Within SCAN+rVV10, P(O) (site 1 of 5) in orthorhombic O11Sr4Ti4 [Pmm2, no. 25] (1 in every 22 substituted) (remark: doubtful: it includes the strain energy of another functional's geometry) is found to have a substitution energy of 6.3 eV. The (11-20) surface plane of rhombohedral barium bismuthate (12.4 Å thin film) was studied in vdW-DF2, where its calculated band gap Eg equals 1.0 eV. The (11-20) surface plane of hexagonal GeInN2Ti4 [P-6m2, no. 187] (4.5 Å thin film) was studied in DFT-HSE06, where its vacuum work function equals 3.5 eV. Within DFT (LDA), the (11-20) surface of Y2Ni2Te [P-6m2] (8.0 Å film) (remark: doubtful: it includes the strain energy of another functional's geometry) is found to have a surface energy γ of 1.3 J/m^2. Within HISS, Eu(Ba) in tetragonal AuBaGaZn2 [I4mm, no. 107] (1 in every 5 substituted) is found to have a DOS within ~0.4 eV of EF of 0.375 states/eV per atom, a near-EF spin polarization of 0.48 %, a net spin magnetisation per cell of 7.543 Bohr magnetons and a maximum site-projected spin moment of 7.024 Bohr magnetons. The (11-20) surface of AgAl6 [R-3m] (7.2 Å film) was studied in DFT-HSE06, where its DOS within ~0.2 eV of EF equals 0.320 states/eV per atom. Within DFT-HSE06, neutral Te(Bi) in monoclinic Bi2O2Sr2Te3 [C2/m, no. 12] (27-atom supercell, referenced to the pure elements) (remark: doubtful: it includes the strain energy of another functional's geometry) is found to have a defect formation energy of 1.8 eV. Within DFT-PBEsol, tetragonal Ni4Ta3 [I4/mmm, no. 139] is found to have a B0 of 233 GPa. Within MS-PBEl, neutral Vac(Ir) in tetragonal IrTi2 [I4/mmm, no. 139] (27-atom host supercell) is found to have a DOS within ~0.4 eV of EF of 0.686 states/eV per atom. tetragonal AlBaSnZn2 [I4mm, no. 107] was studied in rMS-RPBEl, where its calculated band gap Eg equals 0.0 eV. The (10-11) surface plane of rhombohedral Ni2Pd2Zn3 [R-3m, no. 166] (7.0 Å thin film) was studied in DFT-PBEsol, where its vacuum work function equals 4.4 eV. Ni(Pd) in tetragonal PdV7 [I4/mmm, no. 139] (1 in every 4 substituted) was studied in SG4, where its DOS within ~0.4 eV of EF equals 1.102 states/eV per atom.